DFT results

Compound  Symmetry  Case  Theory  Result
CrB-type VB  -  +2.4% biaxial strain in the (100) plane, other dimensions held  r2SCAN meta-GGA  density of states within about 0.2 eV of the Fermi level 0.315 states/eV per atom; mean Fermi velocity 3.965 10⁵ m/s; energy relative to the unstrained cell 22.57 meV/atom; mean in-plane stress, positive in tension 15.88 GPa
trigonal TiHfSSe3  #156  at 1.5 GPa  TM  density of states within about 0.2 eV of the Fermi level 0.142 states/eV per atom
tetragonal Hf2Ge  #140  -  HSE06 hybrid DFT  lowest optical phonon at the zone centre (negative if imaginary) 80.50 cm⁻¹
trigonal Ta2WSnTe8  #156  -  DFT-LDA  volume 25.9 Å³/atom